DFT results

Si2GeSn [R3m]
functional: DFT-PBEsol
lattice constant a: 4.065 Å
lattice constant c: 20.12 Å
density: 4.282 g/cm³
mean distance to the nearest neighbour: 2.450 Å

Pb2ZrTiO6 [P21/c]
functional: DFT-PBEsol
lattice constant a: 8.077 Å
lattice constant b: 5.672 Å
lattice constant c: 5.653 Å
density: 8.329 g/cm³
mean distance to the nearest neighbour: 2.110 Å
β of the conventional cell: 90.26 °

Mg2GeSnO6 [Cc], +1% (100) biaxial strain
functional: DFT-r2SCAN
lattice constant a: 10.88 Å
lattice constant b: 9.196 Å
lattice constant c: 5.605 Å
density: 4.335 g/cm³
mean distance to the nearest neighbour: 1.871 Å
shortest distance from Ge to its first shell of neighbours: 1.742 Å

Al2S3 [R-3c], +1.5% (0001) biaxial strain
functional: DFT-PBE
lattice constant a: 6.165 Å
lattice constant c: 16.31 Å
density: 2.786 g/cm³
mean distance to the nearest neighbour: 2.414 Å
shortest distance from Al to its first shell of neighbours: 2.414 Å
longest distance from Al to its first shell of neighbours: 2.480 Å
expt.: unstrained Al2S3 (γ, R-3c): density = 2.36 g/cm³

Ba2TiVS6 [P-3m1]
functional: DFT-PBEsol
lattice constant a: 6.661 Å
lattice constant c: 5.574 Å
density: 4.386 g/cm³
mean distance to the nearest neighbour: 2.562 Å

V4Au2Sn2Si5 [C2/m]
functional: DFT-PBE
lattice constant a: 13.60 Å
lattice constant b: 3.540 Å
lattice constant c: 10.61 Å
β of the conventional cell: 119.9 °

Hf2ZrTi2N5 [R3m], +0.75% (0001) biaxial strain
functional: DFT (LDA)
lattice constant a: 3.115 Å
lattice constant c: 37.55 Å
density: 9.693 g/cm³
mean distance to the nearest neighbour: 2.177 Å
shortest distance from Hf to its first shell of neighbours: 2.201 Å
longest distance from Hf to its first shell of neighbours: 2.231 Å

IrCo2Ni [P4/mmm], 4 GPa
functional: DFT-PBE
lattice constant a: 2.584 Å
lattice constant c: 7.031 Å
density: 13.04 g/cm³
mean distance to the nearest neighbour: 2.506 Å
shortest distance from Ir to its first shell of neighbours: 2.584 Å
longest distance from Ir to its first shell of neighbours: 2.593 Å

Cu4AlGa3O8 [P-3m1], +2.4% (0001) biaxial strain
functional: DFT-PBE
lattice constant a: 3.057 Å
lattice constant c: 22.86 Å
density: 5.549 g/cm³
mean distance to the nearest neighbour: 1.909 Å
shortest distance from Ga to its first shell of neighbours: 2.032 Å
longest distance from Ga to its first shell of neighbours: 2.032 Å

GdCo2SiC [Cmcm]
functional: PBE+U
lattice constant a: 3.765 Å
lattice constant b: 10.50 Å
lattice constant c: 6.743 Å

Hf2CN [C2]
functional: DFT-PBE
lattice constant a: 5.634 Å
lattice constant b: 9.759 Å
lattice constant c: 5.634 Å
density: 13.07 g/cm³
mean distance to the nearest neighbour: 2.286 Å
β of the conventional cell: 109.5 °

PdNi [R-3m], +0.75% (0001) biaxial strain
functional: DFT-PBEsol
lattice constant a: 2.671 Å
lattice constant c: 12.45 Å
density: 10.70 g/cm³
mean distance to the nearest neighbour: 2.585 Å
shortest distance from Pd to its first shell of neighbours: 2.585 Å
longest distance from Pd to its first shell of neighbours: 2.671 Å

TiTaSiGe [Pmmm]
functional: DFT-PBEsol
lattice constant a: 3.571 Å
lattice constant b: 4.606 Å
lattice constant c: 7.544 Å
density: 8.818 g/cm³
mean distance to the nearest neighbour: 2.579 Å
shortest distance from Si to its first shell of neighbours: 2.566 Å

WMo4C5 [Amm2], +1.6% (001) biaxial strain
functional: DFT-PBEsol
lattice constant a: 2.855 Å
lattice constant b: 14.70 Å
lattice constant c: 4.962 Å
density: 10.01 g/cm³
mean distance to the nearest neighbour: 2.191 Å
shortest distance from W to its first shell of neighbours: 2.188 Å

SrFe2Al9 [P6/mmm]
functional: DFT-PBE
lattice constant a: 7.985 Å
lattice constant c: 3.874 Å

CSi5 [Imm2], 2 GPa
functional: DFT-PBEsol
lattice constant a: 3.512 Å
lattice constant b: 10.76 Å
lattice constant c: 5.061 Å
density: 2.646 g/cm³
mean distance to the nearest neighbour: 2.048 Å